Compound; Symmetry; Case; Functional; Remark; Result; measured
VPd2NiGe2; P-4m2; -; r2SCAN; -; "electronic density of states near the Fermi level (within about 0.2 eV) 0.537 states/eV per atom; spin polarization near the Fermi level -58.43 %; largest atomic spin magnetic moment 1.843 Bohr magnetons"; -
SnTi3; Pm-3m; Cd replacing Sn (Cd_Sn), 1 in 8; r2SCAN+D3(BJ)-ATM; -; substitutional energy 1.34 eV; -
PtFe8; I4/mmm; (100) surface plane, 8.6 Å film; HSE06; -; WF 3.78 eV; -
Tl2PdClBr3; Amm2; (010) surface, 15.2 Å film; optB88-vdW; -; E_vac − E_CBM 4.19 eV; -
In7GaTe4Se4; Pm; -; HISS; -; "theoretical maximum bandgap in the neighbourhood of the Fermi energy 1.044 eV; theoretical HOMO-LUMO energy gap ΔEHL 1.044 eV"; -
α-lithium iridate; C2/m; (010) surface plane, 8.4 Å film; r2SCAN; -; "nearest-neighbor distance averaged over all atoms 1.911 Å; film thickness (nucleus to nucleus) 8.600 Å; minimum nearest-neighbour distance 1.715 Å"; -
Cd3BeTe4; P-43m; Se replacing Te (Se_Te), 1 in 16; r2SCAN+D3(BJ); -; "theoretical maximum bandgap in the neighbourhood of the Fermi energy 1.627 eV; theoretical HOMO-LUMO energy gap ΔEHL 1.627 eV"; -
TiSc3N4; Cmmm; neutral Ti vacancy (V_Ti), 32-atom cell, from the pure elements; HSE06; doubtful: it includes the strain energy of another functional's geometry; E_f 5.34 eV; -
stannite SnHgCu2Te4; -; Bi replacing Sn (Bi_Sn), 1 in 4; MACE-MPA-0 (machine-learned potential); -; substitutional energy 0.60 eV; -
PtGa2In6O8; Fm-3m; -; HSE06; -; "isotropic shear modulus μ (Hill approximation) 61.36 GPa; Young's modulus (Voigt–Reuss–Hill average) 161.3 GPa; C11 267.1 GPa; C12 83.28 GPa; C44 46.57 GPa; νH 0.314"; -
V7Ta3Ge6; P-62m; neutral Ta-on-vanadium antisite defect (Ta_V) (5-fold site), 32-atom cell; r2SCAN; -; "average nearest-neighbor outward relaxation at the defect site 0.057 Å; maximum host-atom displacement 0.094 Å"; -
Au3Ni; P4/mmm; (110) surface plane, 6.1 Å film; HSE03; doubtful; electronic density of states near the Fermi level (within about 0.2 eV) 0.457 states/eV per atom; -
Ru3MoV2; P4/mmm; (101) surface plane, 11.1 Å film; PBEsol; -; γ_surf 2.84 J m⁻²; -
ordered Ca3Sn0.75Si0.25O; Im-3m; -; r2SCAN; -; formation energy from the elements -1.77 eV/atom; -
W2TaHfSi2; Fmm2; -; r2SCAN; -; electronic density of states near the Fermi level (within about 0.4 eV) 0.623 states/eV per atom; -
manganese selenide; R-3m; neutral Se vacancy (V_Se) (site 1 of 2), 24-atom cell, Se-rich; PBEsol; not the ground state; E_f 2.85 eV; -
Bi2Ba5O2; C2/m; (010) surface plane, 8.3 Å film; HISS; -; theoretical band gap Eg 0.22 eV; -
CoFe2Mn2; Fmmm; (010) surface plane, 3.9 Å film; SOGGA; -; "electronic density of states near the Fermi level (within about 0.2 eV) 1.125 states/eV per atom; spin polarization near the Fermi level -17.84 %; largest atomic spin magnetic moment 2.482 Bohr magnetons"; -
ordered Mg0.5Hg0.5Te; Pmn2_1; (100) surface plane, 11.5 Å film; PBEsol; -; E_vac − E_CBM 4.03 eV; -
Ga2PdPtTi2; P-6m2; Hg replacing Ga (Hg_Ga) (next to 3 Pd, 2 Pt and 6 Ti), 12.5% Hg; r2SCAN; -; "cell length a 4.419 Å; length of lattice vector c 5.449 Å; average distance from the dopant site to its 11 nearest neighbors 2.819 Å; relative change in volume per atom 1.320 %"; -
Bi8PdZnRh2; I4/mmm; -; PET-OMat-S (machine-learned potential); -; bulk modulus K 64 GPa; -
In2SSe2; C2/m; -; r2SCAN+rVV10; -; effective mass of electrons 0.15 m0; -
Bi4As2S3; P-3m1; Ge replacing As (Ge_As), 1 in 8; SCAN; doubtful: it includes the strain energy of another functional's geometry; substitutional energy 1.17 eV; -
silver indium sulfide; C2/m; -; SevenNet-l3i5 (machine-learned potential); -; bulk modulus K 51 GPa; AgInS2 (chalcopyrite, I-42d): bulk modulus 54.1 GPa